{"formula": "Sr2CaCoS6 (strontium calcium cobalt sulfide)", "sg": "P21/c", "xc": "PET-OMat-S (machine-learned potential)", "VRH shear modulus G [GPa]": 21.79, "VRH Young's modulus [GPa]": 57.35, "ν_VRH": 0.316, "aggregate compressional wave velocity VP [km/s]": 4.819, "isotropic aggregate VS [km/s]": 2.499, "elastic Debye temperature θD [K]": 296.2}
{"formula": "BeSc2SiN4", "sg": "I-42m", "xc": "PET-OMat-S (machine-learned potential)", "elastic stiffness constant C44 [GPa]": 35.72, "ν_VRH": 0.384, "aggregate compressional wave velocity VP [km/s]": 7.840, "isotropic aggregate VS [km/s]": 3.409, "elastic Debye temperature θD [K]": 507.4}
{"formula": "Pb2Sn2HgS5 (lead tin mercury sulfide)", "sg": "Cm", "xc": "PET-OMat-S (machine-learned potential)", "ΔHf [eV atom⁻¹]": -0.41}
{"formula": "MoAlGe", "sg": "I4mm", "xc": "PET-OMat-S (machine-learned potential)", "VRH shear modulus G [GPa]": 62.82, "VRH Young's modulus [GPa]": 165.5, "elastic stiffness constant C11 [GPa]": 193.0, "elastic stiffness constant C12 [GPa]": 178.4, "elastic stiffness constant C13 [GPa]": 90.64, "elastic stiffness constant C33 [GPa]": 253.2}
{"formula": "Ca4GeTeSe4", "sg": "I4/m", "xc": "r²SCAN", "cell volume per atom [Å³/atom]": 26.8}
{"formula": "Cs-K-Mg-Pb compound CsKMgPb", "sg": "Amm2", "xc": "PET-OMAD-S (machine-learned potential)", "cell volume per atom [Å³/atom]": 43.4}
{"formula": "Ga4AlP5", "sg": "I-4m2", "case": "at 6 GPa", "xc": "GGA-PBEsol", "median optical excitation energy [eV]": 4.665}
{"formula": "TaPd", "sg": "P4/nmm", "case": "+1% uniaxial strain along [100]", "xc": "PET-OMat-S (machine-learned potential)", "strain-induced change in total energy [meV/atom]": 0.141, "longitudinal stress in uniaxial tension (+) or compression (−) [GPa]": 0.248}